Simulation summary

| formula | space group | system | theory | remark | quadrupole coupling eQVzz/h of ⁶⁹Ga [MHz] | net spin on the atom (in its Voronoi cell) [electrons] |
|---|---|---|---|---|---|---|
| wurtzite GaN | P63mc | Mg on Ga's site next to a vacancy of N, charge +1, spin 1/2, about Cs symmetry, nucleus: Ga with 4 N at 1.93 to 1.98 Å, 3.06 Å from the atom with the most spin, mean of 2 alike, the lower in isotropic coupling's size of 2 such | DD-PBE0 on HSE06 geometries | this charge is never the stable one | 10.9 | 0.004 |